First-principles data

r²SCAN+rVV10 predicts that a substitutional tantalum impurity at the boron site in hexagonal BN has a distance from the Ta atom to its nearest neighbour, N (charge +2) of 1.87 Å, a displacement of the Ta atom from the lattice site (charge +2) of 1.10 Å, a distance from the Ta atom to its nearest neighbour, N (charge +1) of 1.91 Å, a displacement of the Ta atom from the lattice site (charge +1) of 1.22 Å, a distance from the Ta atom to its nearest neighbour, N (charge 0) of 1.96 Å and a displacement of the Ta atom from the lattice site (charge 0) of 1.32 Å.
HSE06 predicts that a substitutional tantalum impurity at the scandium site in ScAl7N8 [Cm] (an ordered alloy) has a distance from the Ta atom to its nearest neighbour, N (charge -1) of 1.93 Å and a displacement of the Ta atom from the lattice site (charge -1) of 0.30 Å.